formula	symmetry	system	functional	remark	result
hydroxylated anatase TiO2(001) slab with 4.7 terminally bound OH per nm² of surface	-	F atom (in F3Ti; bonded to Ti; one of 3 alike) of the adsorbed product of the step O-H* + TiF4 → O-TiF3* + HF, coverage 0.78 × 10¹⁴ cm⁻²	PBEsol ΔSCF on r2SCAN+rVV10 geometries	not checked against measurements; the real surface's full reconstruction is left out; the product may have lower forms	core-level F 1s binding-energy shift (relative to F bonded to Ti in gaseous TiF4) -2.79 eV
hexagonal La2O3	P-3m1, #164	oxygen-yttrium pair (O_i–Y_La), charge -2, on the O site with 4 La at 2.37 to 2.45 Å, atom: Y with 5 O at 2.21 to 2.33 Å, part of the defect	r2SCAN ΔSCF	such values missed their lab check, which had only other elements	core-level Y 3d binding-energy shift (relative to Y on La's site at charge 0) -0.59 eV; initial-state part of the Y 3d shift (relative to Y on La's site at charge 0) -0.66 eV; final-state (screening) part of the Y 3d shift (relative to Y on La's site at charge 0) 0.07 eV
m-HfO2	-	zirconium-titanium pair (Zr_Hf–Ti_Hf), charge state 0	r2SCAN	such values missed their lab check	initial-state O 1s binding-energy shift from the perfect crystal (one atom 4.1 Å from the defect's centre) 0.01 eV
wurtzite ZnO	P63mc	Al on Zn's site next to Cu on Zn's site, charge 0, C1 symmetry, atom: the defect's Al, with 4 O as neighbours	r2SCAN	the structure may be metastable in r2SCAN	on-site force constant (stiffest axis, with all other atoms held) 28.7 eV/Å²; on-site force constant (middle axis, with all other atoms held) 24.0 eV/Å²; on-site force constant (softest axis, with all other atoms held) 22.9 eV/Å²
ordered Ga0.5Al0.5Sb	P-4m2, #115	tellurium atom occupying an antimony lattice site (Te_Sb), atomically ordered alloy	HSE06 + a hydrogenic model with r2SCAN's band mass	spin-orbit coupling matters here, and is left out; this method missed its lab check	transition level above valence band (+1/0) 1.08 eV; transition level below conduction band (+1/0) 0.01 eV
adsorbed Al monomer on compressively strained Rh(111) (1.5%, biaxial)	-	-	transition-state theory on RPBE with PBEsol's prefactor	not checked against measurements	rate per path of hopping in the easiest direction (25 °C) 5.7e+09 s⁻¹; rate per path of hopping in the easiest direction (100 °C) 2.1e+10 s⁻¹; rate per path of hopping in the easiest direction (250 °C) 9.4e+10 s⁻¹
alpha-Ge	-	hydrogen-vacancy pair (H_i–V_Ge), at the measured lattice, charge 0, spin 1/2, about Cs symmetry, nucleus: Ge with 4 Ge at 2.44 to 2.49 Å, 5.89 Å from the atom with the most spin, mean of 2 alike	DD-PBE0 on HSE06 geometries	probably depends on the cell's size; sensitive to the k-mesh; rough, as it's sensitive to the k-mesh; the isotropic part lacks core polarization	isotropic ⁷³Ge hyperfine coupling a -7.50 MHz; axial ⁷³Ge hyperfine coupling b (A∥ = a + 2b) -1.99 MHz
3C-SiC	-	carbon-boron pair (C_Si–B_Si), 3C polytype, charge 0, spin 1/2, about Cs symmetry, nucleus: C with 1 C at 1.57 Å and 2 Si at 1.91 Å, with the most spin	r2SCAN on HSE06 geometries	-	net spin on the atom (in its Voronoi cell) 0.660 electrons